Simulation summary

At the HSE06 + SOC level, electrons as charge carriers in orthorhombic PbAl2S4 (Cccm, No. 66) shows a Seebeck coefficient S at T = 600 K and doping concentration 1e+18 cm⁻³ of -610 μV K⁻¹, a Seebeck coefficient S at T = 600 K and doping concentration 1e+19 cm⁻³ of -413 μV K⁻¹, a Seebeck coefficient S at T = 600 K and doping concentration 1e+20 cm⁻³ of -220 μV K⁻¹ and a Seebeck coefficient S at T = 600 K and doping concentration 1e+21 cm⁻³ of -74 μV K⁻¹. At the r²SCAN+rVV10 and r²SCAN level, cubic K3BiS3 (P213, No. 198) shows a Fröhlich coupling constant α for electrons of 4.46, an electron polaron binding energy E_p of 133 meV and an effective longitudinal optical phonon frequency of 28 meV. At the r²SCAN + SOC level, rhombohedral TlBiS2 (R-3m, No. 166) (remark: The undoped crystal's own electrons and holes change the coefficient by 10 μV/K or more up to 10¹⁸ per cm³ at 300 K, up to 10¹⁹ at 600 K and up to 10¹⁹ at 900 K, and the second set's often at heavier doping and lower temperature too. Those values, of which some even have their sign reversed, hang on the gap, and on giving electrons and holes the same relaxation time. r2SCAN usually makes a gap too narrow. HSE06 gives these bands a gap of 0.27 eV) shows a σ/τ (undoped, 300 K) of 0.043 ×10¹⁸ per Ω m s, a σ/τ (undoped, 600 K) of 0.37 ×10¹⁸ per Ω m s and a σ/τ (undoped, 900 K) of 1.3 ×10¹⁸ per Ω m s. According to r2SCAN, rhombohedral RbYO2 (R-3m, No. 166) has a mean Rb on-site force constant of 53 N/m, a mean Y on-site force constant of 225 N/m and a mean O on-site force constant of 123 N/m. At the r²SCAN and HSE06 level, wurtzite-derived MnGeN2 shows a maximum squared thickness-shear coupling factor of 2.4 %, a largest effective transverse piezoelectric coefficient of a clamped film of 0.71 C/m2 and a highest piezoelectric harvester figure of merit of 5.2 GPa. According to r2SCAN, orthorhombic CaTiO3 (Pnma) has a percentage lattice strain Δa/a at 1% volume dilatation of 0.33, a percentage b-axis strain at 1% volumetric strain of 0.34 and a linear strain along c (%) per 1% increase in volume of 0.33. At the r²SCAN+rVV10 level, rhombohedral Ag2ReCl6 (R-3, No. 148) shows a F_vib(50 K) of 27 meV atom⁻¹, a F_vib(100 K) of 20 meV atom⁻¹, a F_vib(200 K) of -5 meV atom⁻¹, a F_vib(298 K) of -42 meV atom⁻¹, a F_vib(600 K) of -196 meV atom⁻¹ and a F_vib(1000 K) of -461 meV atom⁻¹. At the r²SCAN + SOC level, p-type carriers in berlinite (AlPO4) (remark: The holes are so heavy that they may hop rather than move in bands, which the calculation assumes) shows a Seebeck coefficient S at T = 600 K and doping concentration 1e+18 cm⁻³ of 842 μV K⁻¹, a Seebeck coefficient S at T = 600 K and doping concentration 1e+19 cm⁻³ of 643 μV K⁻¹, a Seebeck coefficient S at T = 600 K and doping concentration 1e+20 cm⁻³ of 445 μV K⁻¹ and a Seebeck coefficient S at T = 600 K and doping concentration 1e+21 cm⁻³ of 248 μV K⁻¹. At the r2SCAN level, orthorhombic Li6Sr3Ta2O11 (Pmma, No. 51) shows a root mean square displacement (RMSD) of Li along the crystallographic a axis at 298 K of 0.129 Å, a square root of the b-axis mean-square displacement of Li at 298 K of 0.098 Å, an rms vibrational amplitude of lithium in the c direction at 298 K of 0.108 Å, a root mean square displacement (RMSD) of Sr along the crystallographic a axis at 298 K of 0.075 Å, a square root of the b-axis mean-square displacement of Sr at 298 K of 0.079 Å and an rms vibrational amplitude of strontium in the c direction at 298 K of 0.074 Å. According to r²SCAN + SOC, p-type carriers in triclinic C9H6O7Sr (P-1, No. 2) (remark: The holes are so heavy that they may hop rather than move in bands, which the calculation assumes) has a maximum power factor per unit relaxation time (PF/τ) at room temperature of 6.0 ×10¹⁰ W/(m K² s), a maximum power factor per unit relaxation time (PF/τ) at 600 K of 6.3 ×10¹⁰ W/(m K² s) and a maximum power factor per unit relaxation time (PF/τ) at 900 K of 5.5 ×10¹⁰ W/(m K² s). At the HSE06 + SOC level, electrons in TiPtSi (Pnma) shows a Seebeck coefficient S at T = 600 K and doping concentration 1e+18 cm⁻³ of 11 μV K⁻¹, a Seebeck coefficient S at T = 600 K and doping concentration 1e+19 cm⁻³ of 10 μV K⁻¹, a Seebeck coefficient S at T = 600 K and doping concentration 1e+20 cm⁻³ of -5 μV K⁻¹ and a Seebeck coefficient S at T = 600 K and doping concentration 1e+21 cm⁻³ of -41 μV K⁻¹. At the r2SCAN level, orthorhombic In2TiO5 (Cmcm, No. 63) shows a volume of 13.3 A^3/atom. According to r2SCAN, rhombohedral La3BiO6 (R-3, No. 148) has a dω_max/dP of 5.4 cm-1/GPa, a Grueneisen coefficient of the highest-lying vibrational mode of 1.25, a min. Grüneisen γ (modes ≥ 50 cm-1) of 0.8 and a bulk modulus of elasticity of 120 GPa. At the r2SCAN level, monoclinic ScSe2 (C2/m, No. 12) (absolute temperature 600 K) shows a third-order anharmonic force in classically sampled thermal configurations as a percent of the harmonic force of 28, a % of heat-carrying phonon scattering from 4ph processes of 15 and a coherence contribution to lattice thermal conductivity in percent of 7. According to r²SCAN+rVV10, monoclinic Bi3SbS6 (P21/m, No. 11) has a maximum phonon frequency of 312 cm-1, a highest long-wavelength LO phonon frequency ω_LO of 312 cm-1, an average phonon frequency of 153 cm-1, a Θ_D from the first moment of the phonon DOS of 294 K, a widest phononic band gap of 0 cm-1 and a ZPE of 28.5 meV atom⁻¹. According to r2SCAN, tetragonal Ti2Cu (I4/mmm, No. 139) (absolute temperature 600 K) has a 50% quantile of the κ_L-weighted phonon frequency distribution of 85 cm-1 and a 90% quantile of the κ_L-weighted phonon frequency distribution of 229 cm-1. At the r2SCAN level, Ti8CN7 (Fm-3m) shows a phonon cutoff energy of 84 meV. At the r2SCAN level, CaGa2 (P63/mmc) shows a phonon cutoff energy of 31 meV. According to r²SCAN + SOC, tetragonal Mg2SnGeP4 (I-4, No. 82) has a Seebeck coefficient at zero doping and 900 K with 1/τ(E) ∝ DOS(E) of -1 μV K⁻¹. At the r²SCAN and r²SCAN+rVV10 level, monoclinic LaAgMgTe3 (P21/m, No. 11) shows an electronic dielectric constant of 9.60, an ε_ionic of 9.91, a n of 3.10, a refractive index anisotropy (Δn) of 0.160, an electronic zero-frequency reflectivity R(0) of 0.262 and an electronic polarizability of 30.5 Å³ per formula unit. According to r²SCAN+rVV10, orthorhombic Mn2SnSe4 (Pnma, No. 62) has a Mn RMS displacement per axis at 298 K of 0.129 Å, a Sn RMS displacement per axis at 298 K of 0.106 Å and a Se RMS displacement per axis at 298 K of 0.108 Å. According to r2SCAN, tetragonal CsNi(CN)2Br (I4/mmm, No. 139) (remark: without LO-TO splitting) has a highest optical phonon frequency at Γ of 2217 cm-1. At the r2SCAN level, rhombohedral Li7NbO6 (R3, No. 146) shows a fixed-lattice el-ph contribution to dE_g/dT at room temperature of -0.77 meV/K, an electron-phonon zero-point renormalization of the band gap (fixed lattice) of -860 meV and a constant-volume vibrational band-gap renormalisation at room temperature of -970 meV. According to r2SCAN, MnRh2S4 (Fd-3m) has a maximum phonon frequency of 383 cm-1, an average phonon frequency of 248 cm-1, a Θ_D from the first moment of the phonon DOS of 476 K, a widest phononic band gap of 7 cm-1, a ZPE of 46.2 meV atom⁻¹ and a specific heat capacity at constant volume c_V (T = 298 K) of 0.394 kJ/(kg K).